DFT-LDA predicts that a sheet of Sb6S2Se2Te5 (C2/m) (2 layers) has a calculated smallest direct gap of 0.574 eV. evGW0@r2SCAN gives a (001)-oriented surface of KCl3 (P-1, triclinic) (thickness t = 7.6 Å) a calculated smallest direct gap of 7.525 eV. HSE06 hybrid DFT gives a (11-20)-oriented surface of Li2BaCaP2 (P-3m1, trigonal) (thickness t = 4.4 Å) a calculated smallest direct gap of 1.260 eV. HSE06+D3(BJ) gives In7GaSe8 (Cm) a calculated smallest direct gap of 1.196 eV and a hole mass (harmonic mean over directions) of 0.259 m_e.